| Crystal | Symmetry | System | Functional | Theoretical VBM–CBM gap [eV] |
|---|---|---|---|---|
| Ge4C (11-20) surface | R-3m | 3.7 Å film | DFT (r2SCAN) | 0.00 |